Q: What does PBE0 give for As_Se in ZrSn₂S₅Se (P3m1) (1 of 4 replaced)?
A: The calculated energy gap between occupied and unoccupied states is 0.000 eV.

Q: What does WC give for a freestanding sheet of ordered PtS₀.₅Te₀.₅?
A: The calculated energy gap between occupied and unoccupied states is 0.000 eV.

Task: estimate the r2SCAN result for Hg5S4Te (I-4m2).
Answer: calculated energy gap between occupied and unoccupied states 0.000 eV

Q: What does LDA give for Ga2AlSb3 (Pm)?
A: The calculated energy gap between occupied and unoccupied states is 0.169 eV.

Q: What does r2SCAN give for Asᵢ⁰ in GaAl₃As₂SbP (Pm) (32 atoms per supercell)?
A: The calculated energy gap between occupied and unoccupied states is 0.000 eV.

Task: estimate the MS2 result for Br_S (site 5 of 7) in ordered MoS₁.₇₅Se₀.₂₅ (P3m1) (14.3% Br substitution).
Answer: calculated energy gap between occupied and unoccupied states 0.000 eV

Q: What does HSE06 give for O substituting for S in ZrSiS (P4/nmm) (1 in 8)?
A: The calculated energy gap between occupied and unoccupied states is 0.000 eV.

Task: estimate the PBE result for C_N (site 2 of 4) in YSc₂N₃ (Pmmm) (1 of 12 replaced) (remark: doubtful: the moment doesn't fit the electron count, so bands are partly filled on this k-mesh).
Answer: calculated energy gap between occupied and unoccupied states 0.000 eV

Task: estimate the PBEsol+D3(BJ) result for P_Al⁰ (next to 2 As and 2 P) in In₂Al₂P₃As (P1) (32-atom supercell, +0.5% in-plane biaxial strain, (001)-oriented in the ordered crystal's frame) (remark: doubtful).
Answer: calculated energy gap between occupied and unoccupied states 0.217 eV

Q: What does PBE give for V_Si⁰ in SrSi₂ (P4₃32) (24 atoms per supercell)?
A: The calculated energy gap between occupied and unoccupied states is 0.000 eV.

Task: estimate the PBEsol+D3 result for InGaPSb (Pmm2).
Answer: calculated energy gap between occupied and unoccupied states 0.000 eV

Q: What does r2SCAN give for V_Mn⁰ in K₆MnO₄ (P6₃mc) (44 atoms per supercell)?
A: The calculated energy gap between occupied and unoccupied states is 0.271 eV.

Task: estimate the PBEsol result for As_P⁰ (site 3 of 3) in In₄Ga₂P₃As₃ (P1) (24 atoms per supercell).
Answer: calculated energy gap between occupied and unoccupied states 0.051 eV

Q: What does PBE give for V_C⁰ (site 1 of 6) in ordered Sn₀.₅Si₀.₅C (P3m1) (36 atoms per supercell)?
A: The calculated energy gap between occupied and unoccupied states is 0.000 eV.

Q: What does PBEsol give for P_Si (site 1 of 3) in ordered Ge₀.₂₅Si₀.₇₅ (P-6m2) (1 of 24 replaced)?
A: The calculated energy gap between occupied and unoccupied states is 0.000 eV.

Task: estimate the rSCAN result for Xeᵢ⁰ in ordered Ge₀.₁₂₅Si₀.₈₇₅ (P3m1) (32 atoms per supercell).
Answer: calculated energy gap between occupied and unoccupied states 0.050 eV

Task: estimate the HSE06@PBE result for a neutral C vacancy in CaCN2 (C2/m) (under -0.5% of biaxial strain in the (0001) plane, 32-atom cell).
Answer: calculated energy gap between occupied and unoccupied states 2.421 eV and largest atomic spin magnetic moment 0.278 μB

Q: What does r2SCAN give for V_Ga⁰ (site 1 of 5) in ordered In₀.₃₇₅Ga₀.₆₂₅N (P3m1) (48 atoms per supercell)?
A: The calculated energy gap between occupied and unoccupied states is 0.071 eV.

Q: What does BLYP+D3 give for Te_Bi in Ga₂SbBi (I-42d) (1 of 8 replaced)?
A: The calculated energy gap between occupied and unoccupied states is 0.000 eV.

Q: What does HSE06@PBE give for V_Te⁰ (site 2 of 2) in WMo₃Se₆Te₂ (P3m1) (36 atoms per supercell)?
A: The calculated energy gap between occupied and unoccupied states is 0.643 eV.

Task: estimate the r2SCAN result for P substituting for Se in WMoSeTe3 (P3m1) (1 in 4).
Answer: calculated energy gap between occupied and unoccupied states 0.000 eV

Task: estimate the optB86b-vdW result for a neutral Pb-on-Se antisite in Pb3S2Se (Immm) (30-atom cell).
Answer: calculated energy gap between occupied and unoccupied states 0.000 eV

Q: What does PBE give for TiSnS₃Se (P3m1)?
A: The calculated energy gap between occupied and unoccupied states is 0.106 eV.

Task: estimate the r2SCAN result for a neutral N vacancy (next to 6 In) in ScInN2 (R-3m) (32-atom cell).
Answer: calculated energy gap between occupied and unoccupied states 0.000 eV

Task: estimate the HSE06 result for InSb (Cmc2₁) (at a (11-20) biaxial strain of +3.6%) (remark: doubtful: the k-points may have missed a band edge, or a crossing of bands).
Answer: calculated energy gap between occupied and unoccupied states 0.088 eV

Task: estimate the PBE result for V_Zn⁰ (site 3 of 3) in ordered Cd₀.₅Zn₀.₅O (P3m1) (36 atoms per supercell) (remark: doubtful: the moment doesn't fit the electron count, so bands are partly filled on this k-mesh).
Answer: calculated energy gap between occupied and unoccupied states 0.000 eV

Q: What does PBE give for Al_Si (next to 4 Ge) in ordered Si₀.₅Ge₀.₅ (Pm) (1 of 16 replaced)?
A: The calculated energy gap between occupied and unoccupied states is 0.000 eV.

Task: estimate the PBEsol result for V_Cd⁰ in zinc-blende CdO (32 atoms per supercell) (remark: doubtful: the moment doesn't fit the electron count, so bands are partly filled on this k-mesh).
Answer: calculated energy gap between occupied and unoccupied states 0.000 eV

Q: What does HSE06@PBE give for Sb_S in NbSeSBr₂ (C2/m) (1 of 6 replaced)?
A: The calculated energy gap between occupied and unoccupied states is 0.942 eV, the net spin magnetization integrated over the cell is 1 μB and the largest atomic spin magnetic moment is 0.306 μB.

Task: estimate the PBE+D3(BJ) result for V_S⁰ (site 1 of 3) in SnGeS₃Se (P3m1) (24 atoms per supercell).
Answer: calculated energy gap between occupied and unoccupied states 0.000 eV

Task: estimate the rev-vdW-DF2 result for Cl_S in WSTe (P-6m2) (1 of 8 replaced).
Answer: calculated energy gap between occupied and unoccupied states 0.000 eV

Q: What does mBJ give for V_Ge⁰ in Si₂GeN₄ (P2₁/m) (28 atoms per supercell)?
A: The calculated energy gap between occupied and unoccupied states is 1.849 eV.